| Formula | System | Theory | Remark | Result |
|---|---|---|---|---|
| O vacancy in low-density a-InGaZnO4 (density 5.53 g/cm³) | EF = EC, 32 sampled sites capable of trapping electrons | HISS | a learned potential made the glass; not checked against measurements | share of sites whose stable charge is 0 94 %; share of sites whose stable charge is +2 6 % |
| O-site vacancy in 2:1 Ga:Zn amorphous oxide (cation atomic ratio) | EF = EC, 32 sampled sites capable of trapping electrons | HISS | a learned potential made the glass; not checked against measurements | share of sites whose stable charge is 0 100 % |